Ag5In3 (P-3m1)
functional: DFT-PBE
remark: without LO-TO splitting
ω$_{max}$(Γ): 155 1/cm

tetragonal NbVO$_4$ (P$\bar{4}$2$_1$m, no. 113)
functional: SevenNet-l3i5 (machine-learned potential)
remark: without LO-TO splitting
ω$_{max}$(Γ): 778 1/cm

monoclinic ZnSiO$_3$ (C2/m, no. 12)
functional: rigid-ion Morse (force field)
remark: doubtful: it relaxed to a cell whose proportions differ from the given one's by over 8%; without LO-TO splitting
ω$_{max}$(Γ): 966 1/cm

orthorhombic In$_3$PSb$_2$ (Imm2, no. 44)
functional: PET-OMat-S (machine-learned potential)
remark: without LO-TO splitting
ω$_{max}$(Γ): 284 1/cm

rhombohedral InScO$_3$ (R3c, no. 161)
functional: DFT-PBEsol
remark: without LO-TO splitting
ω$_{max}$(Γ): 626 1/cm

hexagonal Ti$_2$NCl (P$\bar{6}$m2, no. 187)
functional: DFT-PBE
remark: without LO-TO splitting
ω$_{max}$(Γ): 443 1/cm

Na3Pb2 (C2/m)
functional: DFT-PBE
remark: without LO-TO splitting
ω$_{max}$(Γ): 154 1/cm

monoclinic GaIn$_4$As$_2$Sb$_3$ (Cm, no. 8)
functional: SevenNet-0+D3(BJ) (machine-learned potential)
remark: without LO-TO splitting
ω$_{max}$(Γ): 213 1/cm

BaCd2CTe (P3m1)
functional: DFT-PBE
remark: without LO-TO splitting
ω$_{max}$(Γ): 389 1/cm

Pt2GeSi (Pmn21)
functional: PET-OMat-S (machine-learned potential)
remark: without LO-TO splitting
ω$_{max}$(Γ): 385 1/cm

hexagonal ScBa$_2$CAs (P$\bar{6}$m2, no. 187)
functional: PET-OMat-S (machine-learned potential)
remark: without LO-TO splitting
ω$_{max}$(Γ): 267 1/cm

orthorhombic SnZnCa$_2$ (Amm2, no. 38)
functional: PET-OMAD-S (machine-learned potential)
remark: without LO-TO splitting
ω$_{max}$(Γ): 198 1/cm

orthorhombic In$_3$P$_2$As (Imm2, no. 44)
functional: PET-MAD-S 1.6+D3(BJ) (machine-learned potential)
remark: without LO-TO splitting
ω$_{max}$(Γ): 326 1/cm

tetragonal Ga$_2$In$_3$P$_5$ (I$\bar{4}$m2, no. 119)
functional: DFT-PBE
remark: without LO-TO splitting
ω$_{max}$(Γ): 343 1/cm

matlockite-type SrFI, 2D sheet, 1L
functional: SevenNet-0+D3(BJ) (machine-learned potential)
remark: without LO-TO splitting
ω$_{max}$(Γ): 277 1/cm

rhombohedral Zn$_5$Se$_4$Te (R3m, no. 160)
functional: DFT (LDA)
remark: without LO-TO splitting
ω$_{max}$(Γ): 246 1/cm